Y8Si3Te3Se (R-3m), neutral V_{Si}, pure-element reservoirs, 30-atom supercell by SG4 (remark: doubtful: it includes the strain energy of another functional's geometry) -> E_f 2.5 eV
Ge3PO4F3 (P1), neutral O vacancy (site 2 of 4), 33-atom cell, from the pure elements by PBEsol -> E_f 4.0 eV
Mn2AuN (R-3m), neutral V_{N}, pure-element reservoirs, 28-atom supercell by MACE-MPA-0 (machine-learned potential) -> E_f 1.2 eV
LaPt2Zn4 (P4_2/mnm), neutral Ar_{i}, pure-element reservoirs, 28-atom supercell by r2SCAN+SOC (remark: doubtful: it includes the strain energy of another functional's geometry) -> E_f 5.5 eV
Ti2V8GeSi5 (P1), neutral Ti_{V} (site 4 of 4), pure-element reservoirs, 32-atom supercell by PBEsol (remark: doubtful: it relaxed to a cell whose proportions differ from the given one's by over 8%) -> E_f -0.3 eV
BaRu2Ge2 (Fddd), neutral Ru_{Ge}, pure-element reservoirs, 30-atom supercell by PET-MAD-S 1.6 (machine-learned potential) -> E_f 3.0 eV
ordered Ga0.125Al0.875Sb (Cm), neutral V_{Sb} (site 4 of 8), pure-element reservoirs, 32-atom supercell by r2SCAN -> E_f 3.6 eV
CaAu6Si2 (P4/mmm), neutral Si_{Au} (8-fold site), pure-element reservoirs, 36-atom supercell by optB88-vdW (remark: doubtful: it includes the strain energy of another functional's geometry) -> E_f 0.8 eV
Ti2PdSi2 (P4/mbm), neutral Pd vacancy, 30-atom cell, from the pure elements by SCAN (remark: doubtful: it includes the strain energy of another functional's geometry) -> E_f 3.4 eV
CrCo7 (Fm-3m), neutral Co vacancy (next to 12 Co), 32-atom cell, Cr-rich by PBEsol (remark: doubtful) -> E_f 2.1 eV
HfWO5 (Pm), neutral V_{W} (site 2 of 2), pure-element reservoirs, 28-atom supercell by PBEsol (remark: doubtful: the cell isn't fully relaxed) -> E_f 15.8 eV
Ti2AgAl3 (P3m1), neutral Ti-on-Ag antisite, 24-atom cell, from the pure elements by AM05 (remark: doubtful: it includes the strain energy of another functional's geometry) -> E_f 0.0 eV
CdZn3S3Te (Cm), neutral Cd_{i}, pure-element reservoirs, 32-atom supercell by HSE06 (remark: doubtful: it includes the strain energy of another functional's geometry) -> E_f 2.9 eV
Fe4Pt3Pd (P4/mmm), neutral V_{Pd}, pure-element reservoirs, 32-atom supercell by MACE-MPA-0 (machine-learned potential) -> E_f 1.8 eV
NbRhP (Pnma), neutral Nb_{Rh}, pure-element reservoirs, 24-atom supercell by SevenNet-0 (machine-learned potential) -> E_f 0.4 eV
MoPt6Ni5 (Cmmm), neutral V_{Pt} (next to 2 Mo, 6 Ni and 4 Pt), pure-element reservoirs, 36-atom supercell by PBEsol -> E_f 1.8 eV